* amorphous Ga2O3, O atom (bonded to 3 Ga; 2.44 Å from the defect) at interstitial H (charge -1; as a hydroxyl; nearest metals Ga at 2.4 Å, Ga at 2.5 Å, Ga at 2.6 Å, Ga at 2.6 Å and Ga at 2.9 Å): HSE06 on r2SCAN geometries (remark: such values missed their lab check; a learned potential made the glass; metals trap two of the electrons; includes a lasting rearrangement of the glass) quadrupole coupling C_Q of ¹⁷O 5.97 MHz
* additional S atom in a-Ti35Si22N43, in one cell, at the highest saddle of the easiest endless path, with nearby atoms Ti 2.29, Ti 2.30, Si 2.39, Ti 2.46, Si 2.59 Å away, without zero-point energy: RPBE on rescaled r2SCAN geometries (remark: not checked against measurements; a site's energy may be too low, if the glass itself settled; for H in metallic glasses such barriers are mostly above the measured ones; a learned potential made the glass) activation energy of diffusion 3.39 eV
* Mo adatom on the Si-terminated (001) surface of C11b MoSi2, bulk-truncated surface, most stable termination: DFT (PBEsol) (remark: the same calculation in r2SCAN missed its lab check on pure metals' adatoms; its lowest form is Mo on Si's site plus Si adatom; this ideal face wouldn't be stable in equilibrium) migration barrier 1.14 eV, migration barrier counted from the lowest metastable state on its path 0.60 eV, saddle-point energy relative to the unreconstructed defect 0.50 eV
* La2Si2O7 in the amorphous state, reaction La-O + H2 → La-H + H-O of one molecule with one La-O bond, single typical site, bond length 2.64 Å, first shell of target La: 8 O, of leaving O: 1 Si and 3 La, angles to the bond at O: 94°, 98°, 113°: PBE0-D3(BJ) on r2SCAN+rVV10 geometries (remark: barely checked against measurements; a learned potential made the glass; other bonds change too; probably about 0.2 eV too low, to judge by coupled cluster on molecules; the search is unsure in glasses with a metal; the attacked bond doesn't fully break) transition-state energy (relative to the free gas and the empty glass) 1.91 eV, activation barrier (from the molecule's lowest state beside the bond) 1.91 eV
* hydroxylated α-quartz SiO2(0001) (9.7 geminal OH/nm²), In atom (bonded to 3 Cl, and to O of the surface) of intact adsorbed InCl3, θ = 0.70 nm⁻²: r2SCAN on r2SCAN+rVV10 geometries Bader charge of In (ground state) 1.68 e, Bader charge of In (with the core hole, counting its charge) 2.08 e, adsorbate's gain of Bader electrons with the core hole (which overstates the charge transfer) 0.12
* a single Ru adatom at a B step (with a triangular microfacet) of Hf(0001): transition-state theory on r2SCAN+rVV10 with PBEsol's prefactor (remark: this method missed its lab check on barriers; the adatom is metastable, as it's lower once it enters or rearranges the surface; the slab's magnetism may be an artefact) rate per path of hopping on the terrace (25 °C) 1.8e+09 s⁻¹, rate per path of hopping on the terrace (100 °C) 8.2e+09 s⁻¹, rate per path of hopping on the terrace (250 °C) 4.6e+10 s⁻¹, rate per path of hopping on the terrace (400 °C) 1.2e+11 s⁻¹
* solid Ti(C18H15As)2Cl4 (C18H15As has SMILES c1ccc([As](c2ccccc2)c2ccccc2)cc1), molecular crystal, space group P-1, Z = 1 per primitive cell, ordered model of a disordered crystal: r2SCAN-D4//rev-vdW-DF2 (remark: the same calculation in rev-vdW-DF2 missed its lab check on differences between like compounds) static sublimation energy (no vibrations) 234.6 kJ/mol, sublimation enthalpy at 298 K 230.7 kJ/mol, D4 dispersion part of the static sublimation energy 153.1 kJ/mol
* clean tetragonal SrTiO3(001) with SrO as the outermost layer, etch step CCl4(g) → CCl3 (on 1 Sr) + Cl (on 2 Sr), where the CCl3 is held only through its Cl, with no bond from its C to the surface (CCl4 breaking its C-Cl bond), cell area 1.21 nm²: r2SCAN+rVV10 (remark: not checked against measurements; the path was followed in a higher electronic state) reaction energy (from the separated reactants to the product) 0.28 eV
* transition state on the gas-phase abstraction pathway from Hf(CH3O)4 + F to Hf(CH3O)3(HCHO) + HF, doublet-state reaction: ωB97X-D3(BJ) magnitude of the imaginary frequency 418 cm-1, Hf-F distance (additional bond between the two reactants) 2.16 Å, Hf-F Mayer bond order (additional bond between the two reactants) 0.48, total Hirshfeld charge on the first reactant's atoms 0.21 e, net spin population on the first reactant's atoms 0.90
* In2O3 in the amorphous state, O atom (neighbours In at 2.05 Å (which has 5 O), In at 2.07 Å (5 O), In at 2.09 Å (6 O)), non-defective cell, melt-quench realization 6, spectrum broadened by 1 eV, photon energies calibrated using the experimental ZnO peak: LAK with a full core hole on r2SCAN geometries (remark: not checked against measurements; a learned potential made the glass) peak cross-section of the O K-edge absorption (1st of 3 peaks) 0.97 Mb, peak cross-section of the O K-edge absorption (2nd of 3 peaks) 0.71 Mb, peak cross-section of the O K-edge absorption (3rd of 3 peaks) 0.40 Mb
* 4H-SiC (P63mc), As on Si's site next to Cl on C's site, on the hexagonal site of Si and the quasi-cubic site of C, net spin 1 μB at charge +3 and 0 μB at charge +2: DFT (r2SCAN) (remark: the pair isn't bound at some charges) mass-weighted displacement ΔQ between the charge states (+3/+2) 2.12 amu^½ Å, largest displacement of an atom between the charge states (+3/+2) 0.23 Å
* Si(110), with one H on each top Si atom, etch step F2(g) → F (on the site's neighbour Si) + F (on the site's own Si), with the surface's Si-Si (the named bond) parted (the first reaction of F2 near the Si-Si chain bond of (*Si)(*SiH)2SiH), 1.25 nm² cell: r2SCAN+rVV10 (remark: this method missed its lab check on barriers; another bond may react more easily; no saddle was found) activation barrier (from the start of the path) 0.00 eV
* gaseous Ti(CH2Ph)Cl3, name: (benzyl)trichlorotitanium: binary-encounter-Bethe (BEB) theory on G0W0 levels//ωB97X-D3(BJ) (remark: not checked against measurements) total electron-impact ionization cross section at 10 eV 0.295 Å², total electron-impact ionization cross section at 12 eV 1.09 Å², total electron-impact ionization cross section at 15 eV 4.78 Å², total electron-impact ionization cross section at 20 eV 11.8 Å², total electron-impact ionization cross section at 30 eV 21.4 Å², total electron-impact ionization cross section at 50 eV 28.9 Å²
* AlGa7As8 (F-43m), substitutional ruthenium impurity at the aluminum site, alloy with ordered site occupancies: hybrid DFT (HSE06) highest stable charge 1 e, lowest stable charge -1 e
* CC(CF3)O adsorbed on the Rh(100) surface: r2SCAN+rVV10//rev-vdW-DF2 (remark: the same calculation in rev-vdW-DF2 missed its lab check) formation energy (against CH4(g), H2O(g), HF(g) and H2(g)) 5.19 eV
* amorphous oxide with a metal composition of In:Ga:Zn = 2:1:2, O atom (neighbours Ga at 1.84 Å (which has 4 O), Zn at 1.99 Å (3 O), In at 2.14 Å (5 O); 2.62 Å from the defect) at an O vacancy with one H 2.3 Å away (charge -1; as H on metal; the missing O was bonded to 2 In and 1 Zn; the metals nearest to the vacant site are In at 1.6 Å, In at 1.8 Å, Zn at 2.3 Å, Zn at 2.8 Å and Zn at 3.3 Å): LAK on r2SCAN geometries (remark: such values missed their lab check; a learned potential made the glass; metals trap two of the electrons, and in HSE06 such forms are almost never as stable as charge +1) quadrupole coupling C_Q of ¹⁷O 4.38 MHz, field-gradient asymmetry η 0.78